DFT results

At the DFT (r2SCAN) level, an O atom (bonded to 1 In, 1 Ga and 2 Zn; 2.96 Å from the defect) at an O vacancy holding one H (charge -1; as H on metal; the missing O was bonded to 1 In and 2 Ga; nearest metals Ga at 1.7 Å, Ga at 1.8 Å, In at 2.4 Å, Zn at 2.8 Å and Zn at 3.2 Å) in amorphous InGaZnO4 (remark: not checked against measurements; a learned potential made the glass; metals trap two of the electrons, and in HSE06 such forms are almost never as stable as charge +1; without the cell's charged background, about 0.2 eV higher per unit of positive charge; with the core hole its sign may differ) shows an O 1s XPS binding energy shift (initial-state approximation) referenced to the mean of all O sites in the defect-free film of 0.21 eV and an initial-state O 1s core-level shift (CLS) from the same atom's binding energy in the pristine structure of -0.17 eV.